According to HSE06+SOC, the Ge–Ge0.65625Si0.34375 heterointerface on Si(110) has an electron barrier from the first layer into the second of -0.0132 eV, a hole barrier from the first layer into the second of 0.381 eV, a calculated first layer's gap of 0.173 eV and a calculated second layer's gap of 0.541 eV.
At the r2SCAN+rVV10 level, a ZrC(100) contact to monolayer GeS (remark: the sheet didn't stay whole) shows a unrelaxed work of separation of 0.921 J/m², a spacing of 2.79 Å, a work function of the contact of 3.99 eV and a change of vacuum level on adding the sheet of 0.512 eV.